First-principles data

* La3N2S (space group C2/m): HSE06 theoretical Eg 0.00 eV